{"compound": "unsupported 4-cation-layer ZrO₂ (100) slab cleaved from the cubic Fm-3m phase", "system": "adsorbate-free", "method": "PBEsol in Quantum ESPRESSO on r²SCAN+rVV10 geometries", "remark": "not checked against measurements; the film left that phase as it relaxed, and what it became depends on the search", "slab energy in excess of the bulk crystal divided by the total area of both surfaces [J m-2]": 1.188}
{"compound": "a free-standing (101) film of 8 cation layers cut from polar orthorhombic (Pca21) HfO2", "system": "polar axis c, with 3 NH3 taken up on each face per 36 Å² cell", "method": "one-shot HSE06 on r²SCAN+rVV10 orbitals and geometries", "remark": "not checked against measurements; includes the effect of the field from its faces' net charge; it may have no barrier to the lower form; only metastable", "slab energy in excess of the bulk crystal and free NH₃ at 0 K, divided by the total area of both surfaces [J m-2]": 0.706, "E_form from bulk monoclinic P21/c and free molecular NH₃ at 0 K [meV per cation]": 272.5, "ΔE_ads per NH₃ vs. the bare slab (exothermic if negative) [eV]": -0.927}
{"compound": "unsupported 5-cation-layer Hf₀.₅Zr₀.₅O₂ (112) slab cleaved from the tetragonal P42/nmc phase", "system": "indexing cell: 3.6 × 3.6 × 5.2 Å, cation order: alternating Hf/Zr planes, adsorbates: none", "method": "r²SCAN+rVV10", "remark": "not checked against measurements; the film left that phase as it relaxed, and what it became depends on the search", "slab energy in excess of the bulk crystal divided by the total area of both surfaces [J m-2]": 1.889, "energy with respect to the bulk monoclinic (P21/c) phase [meV per cation]": 959.8, "magnitude of the vacuum-level offset between the two faces [eV]": 0.00}